Computed values

| compound | space group | system | theory | remark | result |
|---|---|---|---|---|---|
| ordered W$_{0.5}$Mo$_{0.5}$O$_{3}$ | Pm | ε$_{biax}$ = -2% in the (001) plane | rev-vdW-DF2 | - | longest distance from Mo to its first shell of neighbours 2.028 Å; strain normal to the (001) plane 3.422 % |
| Mg2ZnO3 | P-3m1 | -1.5% uniaxial strain along [0001] | r2SCAN meta-GGA | without LO-TO splitting | top optical phonon 640 cm-1 |
| W$_{2}$N | I4$_{1}$/amd | - | PW91 | - | theoretical band gap 0.0 eV |
| ScInS$_{3}$ | - | two-dimensional (2D) nanosheet | RPBE | doubtful | electron affinity 4.1 eV |